Q: What does r2SCAN+rVV10 give for Al-site Ga (Ga_{Al}) (next to 6 Al and 6 Ta) in Al2 C4 Ta5 Ti1 (P3m1) (1 in 8)?
A: The density of states within about 0.4 eV of the Fermi level is 0.269 states/eV per atom.

Q: What does r2SCAN+D3(BJ) give for Te-site As (As_{Te}) (site 1 of 2) in Hf5 S2 Se6 Te2 (P3m1) (1 in 6)?
A: The density of states within about 0.4 eV of the Fermi level is 0.128 states/eV per atom.

Task: estimate the r2SCAN+SOC result for Sb-site Bi (Bi_{Sb}) in Cu2 Pd5 Sb1 (Fmmm) (1 in 4).
Answer: density of states within about 0.4 eV of the Fermi level 0.485 states/eV per atom

Q: What does DFT (PBEsol) give for a neutral interstitial O atom (Oᵢ) in Nb2 Pd5 Ru1 (Pbam) (32-atom cell)?
A: The density of states within about 0.4 eV of the Fermi level is 0.501 states/eV per atom.

Task: estimate the HSE06 hybrid DFT result for a neutral La-on-Cu antisite in LaY2Cu2Al7 (C2/m) (36-atom cell).
Answer: density of states within about 0.4 eV of the Fermi level 0.339 states/eV per atom

Task: estimate the r2SCAN+rVV10 result for Fe-site Cu (Cu_{Fe}) in Fe4 P2 Sc1 (P4₂/mnm) (1 in 16).
Answer: density of states within about 0.4 eV of the Fermi level 0.534 states/eV per atom, spin polarisation near the Fermi level -37.67 %, net spin moment of the cell 37.08 μB and largest spin moment on one atom 2.681 μB

Task: estimate the r2SCAN meta-GGA result for La-site Zr (Zr_{La}) in Fe1 La1 P2 Ru1 (I-4m2) (1 in 5).
Answer: density of states within about 0.4 eV of the Fermi level 0.527 states/eV per atom

Q: What does DFT (PBEsol) give for the neutral Fe vacancy (V_{Fe}) in Fe1 In2 O4 (I4₁/amd) (28-atom cell)?
A: The density of states within about 0.4 eV of the Fermi level is 0.276 states/eV per atom, the spin polarisation near the Fermi level is -98.11 %, the net spin moment of the cell is 14.03 μB and the largest spin moment on one atom is 3.680 μB.

Q: What does HSE06 hybrid DFT give for Co2 Ge1 (Pnma)?
A: The density of states within about 0.4 eV of the Fermi level is 0.211 states/eV per atom, the spin polarisation near the Fermi level is 6.19 % and the largest spin moment on one atom is 1.674 μB.

Task: estimate the rev-vdW-DF2 result for Fe1 Ga1 Mo1 (P-62m) (remark: doubtful: the average over energy may be far from the value at the Fermi level itself, and can even change the other way).
Answer: density of states within about 0.4 eV of the Fermi level 0.586 states/eV per atom

Task: estimate the HSE06 hybrid DFT result for Mn-site Re (Re_{Mn}) (next to 6 Al and 6 Mn) in gamma2-Mn₅Al₈ (R3m) (1 in 10).
Answer: density of states within about 0.4 eV of the Fermi level 0.365 states/eV per atom, spin polarisation near the Fermi level -11.52 %, net spin moment of the cell 32.24 μB and largest spin moment on one atom 3.951 μB

Task: estimate the HSE06 hybrid DFT result for ScMnFe4 (F-43m).
Answer: density of states within about 0.4 eV of the Fermi level 0.635 states/eV per atom, spin polarisation near the Fermi level -65.51 % and largest spin moment on one atom 4.061 μB